{"compound": "Ge4Se3Te", "space_group": "Pm", "method": "rev-vdW-DF2", "V/N [Å^3/atom]": 24.7}